DFT results

## near-interface Ge dangling bond with three Ge back-bonds at Al₂O₃/Ge(001), 0.7 Å into the Ge from interface 1, the upper (001) face of Ge against Al2O3, total charge +1, reaction: Ge-H → bare Ge + H in a nearby bond
HISS results
remark: one path at one site in one model; the bonds that change differ from those named; an end point may not be fully relaxed; more than one step, with one saddle converged; not checked against measurements
energy of the transition state relative to the neutral passivated site alone and a hole at the valence edge of Ge: 0.89 eV